First-principles data

r²SCAN+rVV10 run on GeO₂ with an amorphous structure, reaction Ge-O + CH3OH → Ge-OCH3 + H-O of one molecule with one Ge-O bond, one representative site, d(Ge–O) = 1.76 Å, ∠Ge–O–Ge = 116°, attacked Ge bound to 4 O, leaving O to 2 Ge (remark: barely checked against measurements; a learned potential made the glass; probably about 0.2 eV too low, to judge by coupled cluster on molecules; the highest of 2 saddles; a higher saddle may lie on the way) finished: energy of the transition state with respect to the separated reactants (free molecule and glass) = 0.80 eV, ΔE‡ relative to the molecule's lowest minimum beside the bond = 0.88 eV
optB88-vdW//rev-vdW-DF2 run on the reaction SiH3Cl* → SiH2Cl* + H* on Ru/Si-terminated CsCl-type RuSi(110) precovered with 6.2 CO per nm², 0.97 nm² cell (remark: the same calculation in rev-vdW-DF2 missed its lab check on clean surfaces' barriers) finished: activation barrier for the back reaction starting from separately adsorbed products = 0.95 eV, ETS − E(gas-phase reactant) = -0.26 eV, ΔΔE_TS (covered − clean, each vs. gas phase) = 0.91 eV
r2SCAN meta-GGA run on a-In–Ga–Zn–O with cation ratio In:Ga:Zn = 2:1:3, O atom (bonded to 1 Ga and 3 Zn at 1.82 to 2.23 Å), melt-quench model no. 5, without defects (remark: such values missed their lab check; a learned potential made the glass) finished: C_Q (e²qQ/h) of ¹⁷O = -2.45 MHz, asymmetry parameter η of the electric field gradient tensor = 0.36
HISS run on cubic MgO (Fm3̄m), Ag_Mg center, spin magnetic moments of 1 and 2 μB in charge states +2 and +1, respectively (remark: this method missed its lab check) finished: double donor level (2+/+) above Ev = 0.65 eV, double donor level (2+/+) below Ec = 7.16 eV
r²SCAN with HSE06 band edges run on luzonite Ga₀.₇₅Al₀.₂₅As (P4̄3m), substitutional vanadium impurity at the Al site, chemically ordered alloy (remark: less sure for a partly filled d or f shell; this method missed its lab check) finished: acceptor level (0/-) above Ev = 1.48 eV, acceptor level (0/-) below Ec = 0.19 eV
RPBE at r²SCAN's lattice run on baddeleyite-type HfO₂, Y_Hf-C_O complex, charge +2, at a 3-fold site of O, C1 symmetry, local vibrational mode: the 2nd highest of 2, mainly a stretch of O-C (remark: its lab check passed, but had no case like this) finished: harmonic vibrational frequency = 898 cm^-1
ωB97X-D3(BJ) run on gaseous BMe3(SMe2)⁻, doublet, in loosely held pieces, anion of: (dimethyl sulfide)trimethylboron (remark: the ion is at best metastable) finished: ZPE = 5.026 eV
r2SCAN meta-GGA run on a-In–Ga–Zn–O with cation ratio In:Ga:Zn = 4:1:1, 11 O atoms (those within 4 Å of the defect) at interstitial H (charge -1; as H on metal; nearest metals Ga at 1.6 Å, In at 2.0 Å, In at 3.1 Å, In at 3.3 Å and In at 3.4 Å) (remark: not checked against measurements; a learned potential made the glass; usually not the lowest form at this charge; includes a lasting rearrangement of the glass; without the cell's charged background, about 0.2 eV higher per unit of positive charge) finished: mean O 1s binding energy shift in the initial-state approximation, relative to the same atoms without the defect = 0.05 eV
binary-encounter-Bethe (BEB) theory on G0W0 levels//ωB97X-D3(BJ) run on gaseous NCO, name: the neutral radical of the isocyanato ligand (remark: not checked against measurements) finished: electron-impact ionization rate constant (Maxwellian EEDF, Te = 2 eV) = 2.8e-17 m³/s, electron-impact ionization rate constant (Maxwellian EEDF, Te = 3 eV) = 3.5e-16 m³/s, electron-impact ionization rate constant (Maxwellian EEDF, Te = 5 eV) = 3.3e-15 m³/s, electron-impact ionization rate constant (Maxwellian EEDF, Te = 10 eV) = 2.2e-14 m³/s
r²SCAN ΔSCF on HSE06 geometries run on a-La₂O₃/a-HfO₂ stack, O atom (bonded to 4 La at 2.30 to 3.02 Å; 2.8 Å from the defect's centre; 3.0 Å into the amorphous La2O3 from the interface) at an O vacancy (charge 0; 3.5 Å into the amorphous La2O3 from the interface) in a stack (remark: atoms' shifts narrowly missed their lab check; one small model of the interface; includes a wider rearrangement of the stack; atoms move off their sites; the atoms were relaxed in a higher electronic state) finished: O 1s BE shift vs. the same atom without the defect = -0.26 eV
HSE06 hybrid DFT run on B4 ZnO, S_O-S_O complex, lowest-energy configuration for each charge state (remark: not checked against measurements) finished: lowest eigenvalue of the elastic dipole tensor in charge state +2, with the Fermi level at the VBM (positive for lattice expansion) = 19.7 eV, P2 (principal elastic dipole components ordered P1 ≤ P2 ≤ P3, positive = expansive), q = +2, EF = E_VBM = 29.0 eV, largest elastic dipole eigenvalue at charge +2, Fermi energy at the valence-band maximum (positive if the lattice expands) = 31.2 eV
r²SCAN molecular dynamics run on InGaZnO₄, knocked-on oxygen atom, layered, Ga/Zn ordering, b < a < c, PKA with 2 Ga and 2 Zn nearest neighbours, 182 atoms at 0 K, fired in the [0.08 1 0.03] direction, 40° from the closest bond, track passing 0.6 Å from the O atom 3.2 Å ahead, one simulation of a 17.2 eV kick (remark: may be off, as a trajectory didn't conserve energy well) finished: instantaneous KE of the primary recoil (t = 312.66 fs) = 0.23 eV, instantaneous KE of the primary recoil (t = 470.16 fs) = 0.04 eV
r2SCAN meta-GGA run on a-In–Ga–Zn–O with cation ratio In:Ga:Zn = 3:1:2, O atom (bonded to 1 In and 2 Ga; 3.65 Å from the defect) at an O vacancy (charge 0; the missing O was bonded to 1 In and 2 Zn; nearest metals Zn at 1.7 Å, Zn at 1.8 Å, In at 1.8 Å, In at 3.2 Å and Ga at 3.5 Å) (remark: not checked against measurements; a learned potential made the glass; with the core hole its sign may differ) finished: O 1s binding energy shift without final-state effects, relative to the O average in the defect-free film = 0.09 eV, initial-state ΔBE(O 1s) vs. the same atom without the defect = -0.07 eV
detailed balance with unit sticking on rev-vdW-DF2 run on Rh(CH₂CHCH₂)(CO)₂/Rh(100) (remark: this method missed its lab check on binding energies) finished: log10 of the thermal desorption rate constant k_des in s⁻¹ at 200 °C = -20.9, log10 of the thermal desorption rate constant k_des in s⁻¹ at 300 °C = -14.0, log10 of the thermal desorption rate constant k_des in s⁻¹ at 400 °C = -9.2
HSE06 hybrid DFT run on Si vacancy near the interface of a pseudomorphically strained Si layer on Si₀.₇₅Ge₀.₂₅(001), 2.0 Å into the Si from interface 1, at a site bonded to 4 Si (remark: one site in one model) finished: net spin magnetic moment in charge state +1 = 1 μ_B, d(Si–Si), shortest across the vacancy in the +1 charge state = 3.01 Å, largest Hirshfeld-projected spin on any one atom, an Si atom, charge state +1 = 0.45 μ_B
ωB97M-V/SMD//B3LYP-D4 run on Si(SiH₃)₂(OH)-H + H₂O₂ + F⁻ reaction in water oxidizing the Si-H bond (silicon cluster model), 3 extra explicit H2O, preassociated etchant at 1 mol/L, multistep oxidation (remark: this method missed its lab check; in ωB97M-V/SMD it lies below a neighboring minimum, so is no barrier from that side) finished: activation free energy ΔG‡ from the isolated reactants to TS1 at 25 °C (H transfer with formation of the Si-O bond) = 40.3 kJ/mol
LC-ωPBE-D3(BJ)/SMD//B3LYP-D4 run on aqueous-phase HF₂⁻ attack cleaving the W–N linkage of the WO₂(OH)-NHWO₂OH cluster representing an oxidized tungsten nitride surface, explicit solvation by 3 further H2O, 1 mol dm⁻³ etchant, mechanism in which the metal first coordinates the new ligand (remark: this method missed its lab check; the metal has fewer neighbors than in many solids, so may react far more easily than its film; the metal may hold too few waters; ωB97M-V's barriers on metals are below measured ones; forms with a further bridge, which can be much lower, were left out) finished: Δ‡G at 25 °C (greatest increase from the reactants or any preceding local minimum) = 34.2 kJ/mol, base-10 logarithm of the per-bond Eyring rate in s⁻¹ at 25 °C and an etchant concentration of 1 mol L⁻¹ = 6.8
RPBE run on isolated Ni adatom at a close-packed step edge of Al(100) (remark: the adatom is metastable, as it's lower once it enters or rearranges the surface) finished: step attachment energy at the ascending step edge, relative to the terrace (negative if bound to the step) = -0.069 eV
ωB97X-D3(BJ) run on gas-phase oxidative addition Cu(hfac) + NH3 → CuH(hfac)(NH2), hfac: hexafluoroacetylacetonate (remark: a species has a lower, rearranged form; a species is a high-lying triplet, not what would really form) finished: nitrogen–hydrogen distance across the broken bond in the product = 2.56 Å, Mayer's bond order for the ruptured nitrogen-hydrogen bond in the reaction product = 0.00, r_Cu–N (new bond, product geometry) = 1.97 Å, Mayer bond order (MBO) of the newly formed Cu–N bond in the product = 0.57, r_Cu–H (new bond, product geometry) = 1.54 Å, Mayer bond order (MBO) of the newly formed Cu–H bond in the product = 0.90
HSE06 on r²SCAN geometries run on SiC (P63mc), Cr on Si's site at the Si core of the Frank partial of vacancy type, 4H polytype, Burgers vector 1/4[0001], line along ⟨11-20⟩, fault plane (0001), lowest core structure found, one defect per 12.3 Å of line (remark: not checked against measurements) finished: thermodynamically stable defect charge state at the core, midgap Fermi level = -1 e, equilibrium charge state q in the bulk for EF = E_VBM + Eg/2 = 0.00 e, ε(0/-1) − E_VBM,bulk at the core = 1.41 eV, ε(+1/0) − E_VBM in the bulk = 0.03 eV, ε(0/-1) − E_VBM in the bulk = 2.38 eV, ε(-1/-2) − E_VBM in the bulk = 3.01 eV
r2SCAN meta-GGA run on amorphous oxide of In and Zn in the atomic ratio 1:3, 12 O atoms (those within 4 Å of the defect) at an O vacancy (charge +2; the missing O was bonded to 1 In and 3 Zn; nearest metals Zn at 2.3 Å, Zn at 2.3 Å, Zn at 2.5 Å, In at 2.5 Å and Zn at 3.1 Å) (remark: not checked against measurements; a learned potential made the glass; includes a lasting rearrangement of the glass; without the cell's charged background, about 0.2 eV higher per unit of positive charge) finished: mean O 1s binding energy shift in the initial-state approximation, relative to the same atoms without the defect = 0.14 eV
LDA on r²SCAN+rVV10 geometries run on a shorted capacitor of polar (Pca21) Hf0.5Zr0.5O2 (001) between RuAl(110) electrodes, 8 cation planes thick, ordered alloy, CsCl-type RuAl strained to fit the film, abrupt single-domain model, polarization counted from cubic fluorite, with 1/2 N added for each outermost cation at its top interface, polarized away from the top interface (remark: not checked against measurements) finished: ΔΦBn (top interface, vs. stoichiometric interface) = 0.13 eV
r2SCAN meta-GGA run on ZB InP, interstitial Ga diffusion, path: the lowest for long-range travel, charge +1 finished: activation energy for migration = 1.10 eV
r²SCAN+rVV10 run on CF₂ adsorbed on bare tetragonal SrTiO₃(001) with TiO₂ termination, 0.83 intact molecules per nm² (remark: not checked against measurements; the real surface's reconstruction is left out; at best metastable, as a reacted form is lower in r2SCAN+rVV10) finished: electronic adsorption energy ΔE_ads, exothermic negative = -2.25 eV